Compound  Space group  System  Theory  Result
ScCu2Si2  I4/mmm, tetragonal  spin-orbit: if heavy  r2SCAN meta-GGA  300 K resistivity of 8-nm-wide square nanowires from r2SCAN, corrected for spin-orbit interaction where applicable 33.7 uOhm cm
Ti3Mo4C7  R-3m, rhombohedral  spin-orbit: if heavy  r2SCAN meta-GGA  300 K resistivity of 8-nm-wide square nanowires from r2SCAN, corrected for spin-orbit interaction where applicable 57.6 uOhm cm
Mg2Cu2Be15  R-3m  spin-orbit: if heavy  r2SCAN meta-GGA  300 K resistivity of 8-nm-wide square nanowires from r2SCAN, corrected for spin-orbit interaction where applicable 23.8 uOhm cm
Y3Zn2N4  R-3m  spin-orbit: if heavy  r2SCAN meta-GGA  300 K resistivity of 8-nm-wide square nanowires from r2SCAN, corrected for spin-orbit interaction where applicable 29.4 uOhm cm
Sc2CuN  P4/nmm, tetragonal  -  r2SCAN meta-GGA  300 K resistivity of 8-nm-wide square nanowires from r2SCAN, corrected for spin-orbit interaction where applicable 37.2 uOhm cm; electron transport relaxation time τtr at 300 K (Drude model, r2SCAN, incl. any SOC correction) 13.1 fs; ρph(77 K) from Ziman's formula (r2SCAN, with any SOC correction) 5.89 uOhm cm; r2SCAN plasma energy including any spin-orbit correction 3.25 eV; relative increase in electron-phonon resistivity with temperature at 300 K in r²SCAN (spin-orbit correction included, if any) 0.375 % per K; electrical resistivity anisotropy ratio (max/min) 36.22
RuRhAl2  Fm-3m, cubic  spin-orbit: if heavy  r2SCAN meta-GGA  300 K resistivity of 8-nm-wide square nanowires from r2SCAN, corrected for spin-orbit interaction where applicable 13.0 uOhm cm; electronic thermal conductivity at 300 K 269 W/mK
Co2Be9Al  P-4m2, tetragonal  spin-orbit: if heavy  r2SCAN meta-GGA  300 K resistivity of 8-nm-wide square nanowires from r2SCAN, corrected for spin-orbit interaction where applicable 35.8 uOhm cm
Ni3InGa2  P6/mmm, hexagonal  spin-orbit: if heavy  r2SCAN meta-GGA  300 K resistivity of 8-nm-wide square nanowires from r2SCAN, corrected for spin-orbit interaction where applicable 7.6 uOhm cm
TiBe2C2  P-3m1, trigonal  spin-orbit: if heavy  r2SCAN meta-GGA  300 K resistivity of 8-nm-wide square nanowires from r2SCAN, corrected for spin-orbit interaction where applicable 59.0 uOhm cm
Sc3TcC4  Immm, orthorhombic  spin-orbit: if heavy  r2SCAN meta-GGA  300 K resistivity of 8-nm-wide square nanowires from r2SCAN, corrected for spin-orbit interaction where applicable 35.4 uOhm cm
L10 MgIn  -  spin-orbit: if heavy  r2SCAN meta-GGA  300 K resistivity of 8-nm-wide square nanowires from r2SCAN, corrected for spin-orbit interaction where applicable 11.0 uOhm cm
V4NiB4  C2/m, monoclinic  spin-orbit: if heavy  r2SCAN meta-GGA  300 K resistivity of 8-nm-wide square nanowires from r2SCAN, corrected for spin-orbit interaction where applicable 34.3 uOhm cm
ScCoAl2  Cmcm, orthorhombic  spin-orbit: if heavy  r2SCAN meta-GGA  300 K resistivity of 8-nm-wide square nanowires from r2SCAN, corrected for spin-orbit interaction where applicable 32.8 uOhm cm
β-brass (CuZn)  Pm-3m  spin-orbit: if heavy  r2SCAN meta-GGA  300 K resistivity of 8-nm-wide square nanowires from r2SCAN, corrected for spin-orbit interaction where applicable 11.3 uOhm cm
ErYSe2  P4/mmm, tetragonal  spin-orbit: if heavy  r2SCAN meta-GGA  300 K resistivity of 8-nm-wide square nanowires from r2SCAN, corrected for spin-orbit interaction where applicable 47.9 uOhm cm
Ti5VGe12  F222, orthorhombic  spin-orbit: if heavy  r2SCAN meta-GGA  300 K resistivity of 8-nm-wide square nanowires from r2SCAN, corrected for spin-orbit interaction where applicable 35.9 uOhm cm
Zr3B4Se  P-6m2  spin-orbit: if heavy  r2SCAN meta-GGA  300 K resistivity of 8-nm-wide square nanowires from r2SCAN, corrected for spin-orbit interaction where applicable 38.7 uOhm cm
θ-CuGa2  P4/mmm, tetragonal  spin-orbit: if heavy  r2SCAN meta-GGA  300 K resistivity of 8-nm-wide square nanowires from r2SCAN, corrected for spin-orbit interaction where applicable 14.1 uOhm cm
Zr4CN  I41md, tetragonal  -  r2SCAN meta-GGA  300 K resistivity of 8-nm-wide square nanowires from r2SCAN, corrected for spin-orbit interaction where applicable 51.7 uOhm cm; electron transport relaxation time τtr at 300 K (Drude model, r2SCAN, incl. any SOC correction) 10.5 fs; ρph(77 K) from Ziman's formula (r2SCAN, with any SOC correction) 4.56 uOhm cm; r2SCAN plasma energy including any spin-orbit correction 3.31 eV; relative increase in electron-phonon resistivity with temperature at 300 K in r²SCAN (spin-orbit correction included, if any) 0.411 % per K; resistivity anisotropy ρ_max/ρ_min (r2SCAN, with any spin-orbit correction) 1.22
Pd2Zn  I4/mmm  spin-orbit: if heavy  r2SCAN meta-GGA  300 K resistivity of 8-nm-wide square nanowires from r2SCAN, corrected for spin-orbit interaction where applicable 12.9 uOhm cm
YZr5N4  C2/m  -  r2SCAN meta-GGA  300 K resistivity of 8-nm-wide square nanowires from r2SCAN, corrected for spin-orbit interaction where applicable 39.0 uOhm cm; electron transport relaxation time τtr at 300 K (Drude model, r2SCAN, incl. any SOC correction) 9.5 fs; ρph(77 K) from Ziman's formula (r2SCAN, with any SOC correction) 5.27 uOhm cm; r2SCAN plasma energy including any spin-orbit correction 3.14 eV; relative increase in electron-phonon resistivity with temperature at 300 K in r²SCAN (spin-orbit correction included, if any) 0.420 % per K; resistivity anisotropy ρ_max/ρ_min (r2SCAN, with any spin-orbit correction) 3.68
B1 indium(III) arsenide  -  -  r2SCAN meta-GGA  300 K resistivity of 8-nm-wide square nanowires from r2SCAN, corrected for spin-orbit interaction where applicable 42.5 uOhm cm; Drude relaxation time at 300 K 3.1 fs; ρph(77 K) from Ziman's formula (r2SCAN, with any SOC correction) 7.11 uOhm cm; Drude plasma frequency calculated with r2SCAN 6.79 eV; relative increase in electron-phonon resistivity with temperature at 300 K in r²SCAN (spin-orbit correction included, if any) 0.344 % per K; resistivity anisotropy ρ_max/ρ_min (r2SCAN, with any spin-orbit correction) 1.00
RuRh3In4  P4/mmm, tetragonal  spin-orbit: if heavy  r2SCAN meta-GGA  300 K resistivity of 8-nm-wide square nanowires from r2SCAN, corrected for spin-orbit interaction where applicable 36.4 uOhm cm